First-principles data

At the vdW-DF-cx level, trigonal Ta₃TeI₇ (space group P3m1) shows a mean atomic volume of 31 Å³ per atom.
At the r2SCAN+rVV10 level, tetragonal Th(CO₃)₂ (space group P4₂/nmc) shows a mean atomic volume of 14 Å³ per atom.
At the DFT (r2SCAN) level, hexagonal Np₂Ti (space group P6/mmm) shows a mean atomic volume of 19 Å³ per atom.
According to DFT (r2SCAN), monoclinic Li₅Ni₃O₈ (space group Cm) has a mean atomic volume of 8 Å³ per atom.